{"formula": "ordered Hf0.25Zr0.75C", "sg": "Pm-3m", "xc": "the Boltzmann equation for a metal (r2SCAN, scaled by Ziman's formula, with PBEsol's spin-orbit correction)", "electron-phonon resistivity at 77 K in the Ziman approximation [μΩ·cm]": 0.92}
{"formula": "Pt7Sb", "sg": "Fm-3m", "xc": "the Boltzmann equation for a metal (r2SCAN, scaled by Ziman's formula, with PBEsol's spin-orbit correction)", "electron-phonon resistivity at 77 K in the Ziman approximation [μΩ·cm]": 15.50}
{"formula": "Pb2Pd3P", "sg": "Cmc21", "xc": "the Boltzmann equation for a metal (r2SCAN, scaled by Ziman's formula, with PBEsol's spin-orbit correction)", "electron-phonon resistivity at 77 K in the Ziman approximation [μΩ·cm]": 7.86}
{"formula": "Sn4KSe8", "sg": "R-3m", "xc": "the Boltzmann equation for a metal (r2SCAN, scaled by Ziman's formula, with PBEsol's spin-orbit correction)", "electron-phonon resistivity at 77 K in the Ziman approximation [μΩ·cm]": 36.50}
{"formula": "Sr2Pt3ZnSi4", "sg": "P-4m2", "xc": "the Boltzmann equation for a metal (r2SCAN, scaled by Ziman's formula, with PBEsol's spin-orbit correction)", "electron-phonon resistivity at 77 K in the Ziman approximation [μΩ·cm]": 5.01}
{"formula": "RhReTi2", "sg": "Fm-3m", "xc": "the Boltzmann equation for a metal (r2SCAN, scaled by Ziman's formula, with PBEsol's spin-orbit correction)", "electron-phonon resistivity at 77 K in the Ziman approximation [μΩ·cm]": 1.43}
{"formula": "Ga4PtMg", "sg": "Cmcm", "xc": "the Boltzmann equation for a metal (r2SCAN, scaled by Ziman's formula, with PBEsol's spin-orbit correction)", "electron-phonon resistivity at 77 K in the Ziman approximation [μΩ·cm]": 7.35}
{"formula": "PbMoTi2", "sg": "P4/mmm", "xc": "the Boltzmann equation for a metal (r2SCAN, scaled by Ziman's formula, with PBEsol's spin-orbit correction)", "electron-phonon resistivity at 77 K in the Ziman approximation [μΩ·cm]": 5.65}
{"formula": "Hf2Ge", "sg": "I4/mcm", "xc": "the Boltzmann equation for a metal (r2SCAN, scaled by Ziman's formula, with PBEsol's spin-orbit correction)", "electron-phonon resistivity at 77 K in the Ziman approximation [μΩ·cm]": 4.12}
{"formula": "Y3Sb2Te", "sg": "I4/mmm", "xc": "the Boltzmann equation for a metal (r2SCAN, scaled by Ziman's formula, with PBEsol's spin-orbit correction)", "electron-phonon resistivity at 77 K in the Ziman approximation [μΩ·cm]": 3.83}
{"formula": "Pt7Li", "sg": "Fm-3m", "xc": "the Boltzmann equation for a metal (r2SCAN, scaled by Ziman's formula, with PBEsol's spin-orbit correction)", "electron-phonon resistivity at 77 K in the Ziman approximation [μΩ·cm]": 3.00}
{"formula": "α-Ta2C", "sg": "P-3m1", "xc": "the Boltzmann equation for a metal (r2SCAN, scaled by Ziman's formula, with PBEsol's spin-orbit correction)", "electron-phonon resistivity at 77 K in the Ziman approximation [μΩ·cm]": 3.45}